First-principles data

Formula; Space group; Case; Method; Remark; Isotropic ¹³⁹La hyperfine coupling a [MHz]; Axial ¹³⁹La hyperfine coupling b (A∥ = a + 2b) [MHz]
hexagonal La2O3; P-3m1; Hf on La's site next to a vacancy of O, charge 0, spin 1/2, on the O site with 4 La at a mean 2.39 Å, about Cs symmetry, nucleus: La with 6 O at 2.37 to 2.79 Å, with the most spin, mean of 2 alike; DD-PBE0 on HSE06 geometries; "hardly checked against measurements for such a metal; this charge is never the stable one; the orbital term is left out, and may be large; the isotropic part lacks core polarization"; 21.3; -6.09